According to HSE06, MoTl<sub>2</sub>Cl<sub>2</sub>F<sub>4</sub> in No. 12 has a calculated direct gap E<sub>g</sub>^dir of 2.55 eV.
At the r2SCAN level, Al<sub>2</sub>CuIrNi<sub>2</sub>Ti<sub>2</sub> in No. 115 shows a bulk modulus of 185 GPa.
According to r2SCAN, Eu2Pt3Sn5 in Cmc21 has a V/N of 22.6 A^3/atom.
At the r2SCAN level, W<sub>5</sub>VNb<sub>4</sub> in No. 123 shows an intraband plasma frequency of 7.53 eV, a root-mean-square Fermi velocity of 7.42 ×10⁵ m/s, a ρ·λ of 7.14 ×10⁻¹⁶ Ω m², a min. plasma freq. of 6.76 eV, a Drude plasma energy (maximum over directions) of 7.88 eV and a figure of merit ρλ along the optimal transport axis of 6.47 ×10⁻¹⁶ Ω m².
At the r2SCAN level, InScLa<sub>2</sub>O in No. 123 shows a V/N of 23.8 A^3/atom.
According to r2SCAN, Co<sub>5</sub>Pr<sub>2</sub>B<sub>2</sub> in No. 63 has a ΔH<sub>f</sub> of -0.14 eV atom⁻¹.
According to r2SCAN, AuPd<sub>2</sub>Te<sub>3</sub> in No. 164 has a ΔH<sub>f</sub> of -0.23 eV atom⁻¹.
At the r2SCAN+rVV10 level, Al<sub>2</sub>CaSr<sub>2</sub>Sb<sub>4</sub> in No. 12 shows an electronic density of states N(E<sub>F</sub>) with SO coupling of 0.03 per eV per atom.
At the r2SCAN level, AlGa<sub>2</sub>Zr<sub>6</sub> in No. 189 shows a number of 3p electrons per aluminum atom in filled states of 2.4 and an occupied Al 3p band center relative to the Fermi level of -1.69 eV.
At the r2SCAN level, Ir<sub>3</sub>Ru<sub>2</sub>Ni in No. 11 shows a color coordinate L* of 90, a color coordinate a* of 0.00, a yellowness (b*) of 2 and a C*<sub>ab</sub> of 2.
According to r2SCAN, RhCoHfMg in No. 216 has a number of 5d electrons per hafnium atom in filled states of 3.2, an occupied Hf 5d band center relative to the Fermi level of -2.49 eV, a number of 3d electrons per cobalt atom in filled states of 8.0, an occupied Co 3d band center relative to the Fermi level of -1.62 eV, a number of 4d electrons per rhodium atom in filled states of 8.5 and an occupied Rh 4d band center relative to the Fermi level of -2.85 eV.
At the r2SCAN level, RhMg<sub>4</sub>Sc<sub>5</sub> in No. 123 shows a shortest Sc–Rh bond length of 2.81 Å and a shortest Sc–Mg bond length of 3.12 Å.
According to r2SCAN+U shifted to the HSE06 gap, Mn<sub>3</sub>Ca<sub>2</sub>O<sub>8</sub> in No. 12 has a static index of refraction (electronic only) of 2.20, an ε<sub>inf</sub> of 4.83, a refractive index at 589 nm of 2.29, a long-wavelength birefringence of 0.169, a birefringence value (Δn) at λ = 589 nm of 0.199 and an Abbe number of 17.
According to r2SCAN, Pd6ZnAl5 in Immm has a color coordinate L* of 84, a color coordinate a* of 8, a yellowness (b*) of 53 and a C*<sub>ab</sub> of 54.
At the r2SCAN+rVV10 level, InScSr<sub>2</sub>Te<sub>5</sub> in No. 36 shows a ΔE<sub>hull</sub> of 27 meV/atom, a cohesion energy of 3.99 eV atom⁻¹, a volumetric mass density of 5.46 g/cm3 and a formation energy with SOC of -1.397 eV atom⁻¹.
According to r2SCAN+U, Mn2FeF6 in P42/mnm has a stiffness matrix element C<sub>11</sub> of 113 GPa, a stiffness matrix element C<sub>12</sub> of 91.1 GPa, a stiffness matrix element C<sub>13</sub> of 82.1 GPa, a stiffness matrix element C<sub>33</sub> of 167 GPa, a stiffness matrix element C<sub>44</sub> of 30.1 GPa and a stiffness matrix element C<sub>66</sub> of 75.5 GPa.
At the r2SCAN level, Pd<sub>4</sub>Sr<sub>4</sub>Si in No. 86 shows a number of 4d electrons per palladium atom in filled states of 9.6, an occupied Pd 4d band center relative to the Fermi level of -2.99 eV, a number of 3p electrons per silicon atom in filled states of 3.1 and an occupied Si 3p band center relative to the Fermi level of -3.23 eV.
According to r2SCAN, In<sub>2</sub>Sr<sub>8</sub>Ge in No. 12 has a local magnetic moment on In of -0.05 μ_B and a local magnetic moment on Ge of -0.10 μ_B.
According to HSE06, Ag3Cd2Cl8 in C2/m has a calculated direct gap E<sub>g</sub>^dir of 0.69 eV.
At the r2SCAN level, ZnSr<sub>5</sub>Ba<sub>2</sub> in No. 55 shows a local magnetic moment on Zn of 0.09 μ_B.
At the r2SCAN shifted to the HSE06 gap level, W<sub>3</sub>Eu<sub>2</sub>O<sub>12</sub> in No. 15 shows a refractive index along the b axis at 589 nm of 1.99, a real part of the refractive index for E ∥ c at 589 nm of 2.03 and a refractive index at 589 nm normal to the bc plane of 2.06.
According to r2SCAN, SnCu<sub>2</sub>Pa in No. 194 has a Cu-site V<sub>zz</sub> of -3.06 ×10²¹ V/m², an EFG asymmetry (Cu) of 0.00, a Cu NQCC (absolute value) of 16.3 MHz, a max. NQR freq. (Cu) of 8.14 MHz, a Sn-site V<sub>zz</sub> of -7.73 ×10²¹ V/m² and an EFG asymmetry (Sn) of 0.00.
According to r2SCAN, Mg3B7O13S in I-4c2 has a local magnetic moment on S of 0.64 μ_B.
According to r2SCAN, Zn<sub>4</sub>PtZr<sub>5</sub> in No. 123 has a stiffness matrix element C<sub>11</sub> of 147 GPa, a stiffness matrix element C<sub>12</sub> of 113 GPa, a stiffness matrix element C<sub>13</sub> of 111 GPa, a stiffness matrix element C<sub>33</sub> of 148 GPa, a stiffness matrix element C<sub>44</sub> of 57.8 GPa and a stiffness matrix element C<sub>66</sub> of 58.6 GPa.
According to r2SCAN+rVV10, Na2Y(CO3)2(OH) in C2/c has a mean Bader atomic volume of sodium of 8.7 Å3, a mean Bader atomic volume of yttrium of 11.9 Å3, a mean Bader atomic volume of hydrogen of 2.2 Å3, a mean Bader atomic volume of carbon of 3.2 Å3 and a mean Bader atomic volume of oxygen of 15.5 Å3.
According to r2SCAN, NiScC in No. 131 has a width of the hyperbolic frequency range of 0.15 eV and a mean ε2 over 800–2500 nm (interband only, no Drude term) of 20.
At the r2SCAN+rVV10 level, Ga2Te3 in C2/m shows a shortest Ga–Te bond length of 2.57 Å.
According to r2SCAN, Ag<sub>2</sub>Y<sub>2</sub>Si<sub>3</sub> in No. 63 has an ε″ (interband, 0.5 eV) of 27, an ε″ (interband, 0.75 eV) of 29, an ε″ (interband, 1 eV) of 23, an ε″ (interband, 1.25 eV) of 19, an ε″ (interband, 1.5 eV) of 21 and an ε″ (interband, 2 eV) of 22.
At the r2SCAN+U level, MoGdBa<sub>2</sub>O<sub>6</sub> in No. 12 shows a mean Bader atomic volume of barium of 22.9 Å3, a mean Bader atomic volume of gadolinium of 13.8 Å3, a mean Bader atomic volume of molybdenum of 9.2 Å3 and a mean Bader atomic volume of oxygen of 13.8 Å3.
At the r2SCAN level, Sc4C2TeS in P-6m2 shows a real part of the dielectric function at 633 nm of 11 and an imaginary permittivity ε″ at 633 nm of 7.8.
According to r2SCAN, LaRuPO in P4/nmm has a number of 3p electrons per phosphorus atom in filled states of 3.4, an occupied P 3p band center relative to the Fermi level of -4.14 eV, a number of 2p electrons per oxygen atom in filled states of 4.6 and an occupied O 2p band center relative to the Fermi level of -3.85 eV.
At the r2SCAN+rVV10 shifted to the HSE06 gap level, HoAgKCl<sub>5</sub> in No. 15 (remark: 4f levels left out) shows a direct absorption onset at α = 1 μm⁻¹ of 5.25 eV, a calculated onset–gap separation (E<sub>onset</sub> − E<sub>gap</sub>) of 0.22 eV, a direct absorption onset at α = 10 μm⁻¹ of 5.56 eV, a direct-transition absorption coefficient α(589 nm) of 0.00 per μm and a maximum theoretical PV efficiency for a 0.5-micrometer-thick absorber (direct absorption only) of 0.0 %.